{"formula": "Ag3La3Lu4Pd2", "sg": "#123", "xc": "DFT (r2SCAN)", "magnetic moment [μB/atom]": 0.00}
{"formula": "Li2PbSnS4", "sg": "I-42m", "xc": "r²SCAN+rVV10", "magnetic moment [μB/atom]": 0.00}
{"formula": "ZrNbTc2", "sg": "Fm-3m", "xc": "DFT (r2SCAN)", "magnetic moment [μB/atom]": 0.00}
{"formula": "LiMoP2", "sg": "R-3m", "xc": "r²SCAN+rVV10", "magnetic moment [μB/atom]": 0.00}
{"formula": "Cl2K4O", "sg": "#12", "xc": "DFT (r2SCAN)", "magnetic moment [μB/atom]": 0.00}
{"formula": "SrSnN", "sg": "P4/nmm", "xc": "DFT (PBEsol)", "magnetic moment [μB/atom]": 0.00}
{"formula": "Ge2KLuZn2", "sg": "#187", "xc": "DFT (r2SCAN)", "magnetic moment [μB/atom]": 0.00}
{"formula": "epsilon-InSe", "sg": "#187", "xc": "r²SCAN+rVV10", "magnetic moment [μB/atom]": 0.00}
{"formula": "AgIn2", "sg": "#164", "xc": "DFT (PBEsol)", "magnetic moment [μB/atom]": 0.00}
{"formula": "Cu2GaPr", "sg": "#225", "xc": "DFT (r2SCAN)", "remark": "4f moments left out", "magnetic moment [μB/atom]": 0.00}
{"formula": "scheelite-type GeO4Zr", "xc": "r²SCAN+rVV10", "magnetic moment [μB/atom]": 0.00}
{"formula": "CdLiSn4", "sg": "#123", "xc": "DFT (r2SCAN)", "magnetic moment [μB/atom]": 0.00}
{"formula": "Ag2Ge5Mg4Pt4", "sg": "#82", "xc": "DFT (PBEsol)", "magnetic moment [μB/atom]": 0.00}
{"formula": "hexagonal F6K2Si", "xc": "DFT (r2SCAN)", "magnetic moment [μB/atom]": 0.00}
{"formula": "MgMn3S4", "sg": "Pm-3m", "xc": "DFT (r2SCAN)", "magnetic moment [μB/atom]": 0.00}
{"formula": "As2CuSc", "sg": "#129", "xc": "r²SCAN+rVV10", "magnetic moment [μB/atom]": 0.00}